* ordered BeSe0.75S0.25 [P-43m, #215], Br_S, site fraction 1/4: DFT-PBE (remark: doubtful) cell spin magnetic moment 0.107 μB, maximum local spin moment 0.004 μB
* hcp Co [P63/mmc, #194], Mn_Co, site fraction 1/36: WC (remark: doubtful) cell spin magnetic moment 56.1 μB
* H2FeO2, Mn_Fe in a sheet, site fraction 1/7: DFT-r2SCAN cell spin magnetic moment 29 μB, maximum local spin moment 4.555 μB
* InScSi2O7 [C2, #5], Pb_In, site fraction 1/4: DFT-r2SCAN cell spin magnetic moment 1 μB, maximum local spin moment 0.159 μB